clean InAs(110) surface, etch step *In + *AsH2 + HBr(g) → *In-Br + AsH3(g) (HBr turning AsH2 into AsH3; once the site has reacted with 2 HBr), 1.57 nm² supercell
functional: r2SCAN+rVV10
remark: not checked against measurements; a better way to the gas may need less; includes a rearrangement after desorption
desorption energy E_des of the volatile product: -0.11 eV

AlN (10-10) surface, otherwise clean, reaction Ga(CH3)3(g) + NH2* → NH(Ga(CH3)2)* + CH4(g) (exchange with a surface group; the two bonds swap partners) at a surface Al atom, neighbouring N site occupied by H, cell area 1.23 nm²
functional: r2SCAN+rVV10
remark: not checked against measurements; includes a rearrangement after desorption; other bonds change too; the reference surface relaxed to a lower form; the surface rearranged as it relaxed
energy of desorption of the gaseous product: -0.33 eV

amorphous Ta2O5 surface with a coverage of 4.7 OH/nm², etch step *Ta + *OH + HI(g) → *Ta-I + H2O(g) (HI turning OH into H2O), Ta site with six starting O neighbours at 1.86, 1.90, 1.93, 1.97, 2.16, 2.17 Å, cell area 1.27 nm²
functional: r2SCAN+rVV10
remark: not checked against measurements; a better way to the gas may need less; one patch of a glass that a learned potential made; the surface is metastable, as it has a lower form
desorption energy E_des of the volatile product: 0.26 eV

hydroxylated α-Al2O3(0001), with 15.3 bridging OH per nm², reaction O-H* + Sb(NMe2)3 → O-Sb(NMe2)2* + HNMe2 (first ligand exchange), 1.37 nm² cell
functional: r2SCAN+rVV10
remark: not checked against measurements; includes a rearrangement after desorption
energy of desorption of the gaseous product: -0.39 eV